[BOF(OH)₂]²⁻ dianion in the aqueous phase, tetrahedral geometry, singlet state by B3LYP-D4/C-PCM with 12 explicit outer waters → average B–F bond length 1.501 Å, average B–O(oxo) bond length 1.410 Å, B–O(H) bond length (avg.) 1.489 Å, no. of H-bonds donated to outer H₂O 0.00, number of H-bonds accepted from outer-shell waters 7